Compound & System & Functional & Remark & Shortest distance across the site, C-C (charge state -2) [Å] \\
\hline
regular C-C bond near the SiO2/4H-SiC interface (polar faces, model 4) & 1.1 Å into the 4H-SiC from interface 1, the Si face, (0001), of 4H-SiC against SiO2, at a site bonded to 1 C + 3 Si & hybrid DFT (HSE06) & one site in one model & 3.04 \\